Within rSCAN, LiBSe₂ (space group No. 122) (-1.5% uniaxial deformation along [001]) is found to have an electron effective mass of 0.41 m₀.
Within DFT (PBEsol), Rb₂TeCl₄Br₂ (space group No. 139) is found to have an electron effective mass of 0.48 m₀.
Within r2SCAN+D3(BJ), Ge2H8N2 (space group P21/c) is found to have an electron effective mass of 0.65 m₀.
Within LAK, Mg₂Ti₂Ir₂InAl (space group No. 115) (under biaxial strain of -0.5% in the (001) plane) (remark: doubtful) is found to have an electron effective mass of 8.79 m₀.
Within SCC-DFTB+LJ (tight binding), C₁₈H₁₂N₄ (space group No. 2) (under 1 GPa) (remark: doubtful) is found to have an electron effective mass of 3.29 m₀.
LaCuOTe (space group No. 129) was studied in DFT-LDA, where its electron effective mass equals 0.47 m₀.
TlSiP (space group R3m) was studied in HSEsol, where its electron effective mass equals 0.06 m₀.
MgHg₂ZnSe₄ (space group No. 40) was studied in r2SCAN meta-GGA, where its electron effective mass equals 0.08 m₀.
Ca2ZrSnS6 (space group P21/c) (+1.6% biaxial strain in the (001) plane) was studied in r2SCAN meta-GGA, where its electron effective mass equals 0.48 m₀.
Within r2SCAN+D3(BJ), MgSn₃O₄ (space group No. 107) is found to have an electron effective mass of 0.33 m₀.
C₂N₂O₆S₂ (space group No. 15) (under 6 GPa) was studied in HSE06+D3(BJ), where its electron effective mass equals 2.79 m₀.
Within mTASK, Pb₂Mg₂SSe₃ (space group No. 99) (under 1.5 GPa) is found to have an electron effective mass of 0.35 m₀.
2H-SnS2 (space group P-3m1) (+1.2% shear strain between [1-100] and [11-20]) was studied in TASK, where its electron effective mass equals 0.50 m₀.
cubic perovskite CsZnF₃ was studied in r2SCAN meta-GGA, where its electron effective mass equals 0.42 m₀.
Within TPSS, MgHgZnTe₃ (space group No. 44) (sheared by +1.8% between the [010] and [001] axes) is found to have an electron effective mass of 0.08 m₀.
Within r2SCAN meta-GGA, Mg8SeTe7 (space group Pmm2) (+1.5% uniaxial strain along [010]) is found to have an electron effective mass of 0.23 m₀.
Mg2CdZnTe4 (space group Cm) was studied in HSE06 hybrid DFT, where its electron effective mass equals 0.16 m₀.
Within r2SCAN meta-GGA, AuAsS4 (space group C2/c) is found to have an electron effective mass of 1.06 m₀.
Zr₂SSe₃ (space group No. 2) was studied in vdW-DF2 (remark: doubtful), where its electron effective mass equals 0.46 m₀.
MgSe₂ (space group No. 205) (at the lattice parameters of MgTe₂) was studied in DFT-LDA, where its electron effective mass equals 0.60 m₀.
Within SCAN+rVV10, MgCd₂Zn₃Te₆ (space group No. 25) is found to have an electron effective mass of 0.10 m₀.
CaGe2O5 (space group P-1) was studied in DFT (PBEsol), where its electron effective mass equals 0.34 m₀.
Within HSE06 hybrid DFT, Fr₂AsOF₅ (space group No. 107) (-2.4% uniaxial deformation along [110]) is found to have an electron effective mass of 0.56 m₀.
NbVO₅ (space group No. 129) (+2% uniaxial deformation along [001]) was studied in DFT (PBEsol) (remark: doubtful), where its electron effective mass equals 0.93 m₀.
Within vdW-DF3-opt2, Al₃GaO₄ (space group No. 5) (under biaxial strain of +1% in the (001) plane) (remark: doubtful) is found to have an electron effective mass of 0.94 m₀.
C14N2H6SeO (space group P1) was studied in r2SCAN+D3(BJ) (remark: doubtful), where its electron effective mass equals 0.48 m₀.
CsRbSn₂O₃ (space group No. 166) was studied in r2SCAN-L, where its electron effective mass equals 0.33 m₀.
Within HSE06 hybrid DFT, PbSnS₂ (space group No. 38) (under biaxial strain of -0.5% in the (001) plane) is found to have an electron effective mass of 0.21 m₀.
LiCa2AgCl6 (space group R3) was studied in rSCAN, where its electron effective mass equals 0.52 m₀.
β-SnSe (space group Cmcm) (+3% biaxial strain in the (001) plane) was studied in AK13, where its electron effective mass equals 0.27 m₀.
S (space group No. 14) (-1.2% uniaxial deformation along [001]) was studied in rev-vdW-DF2, where its electron effective mass equals 0.78 m₀.
Within r2SCAN meta-GGA, LaAgTiO₄ (space group No. 129) (under 9 GPa) is found to have an electron effective mass of 0.69 m₀.